At the DFT (LDA) level, monoclinic Al3 Mg3 O2 S1 Sb3 in Cm (remark: doubtful: it includes the strain energy of another functional's geometry) shows a formation energy of -1.07 eV/atom.
At the PET-MAD-S 1.6 (machine-learned potential) level, tetragonal Ba4 Cl1 Sb1 Te2 in I4/mmm (remark: without LO-TO splitting) shows a highest zone-center phonon of 120 cm-1.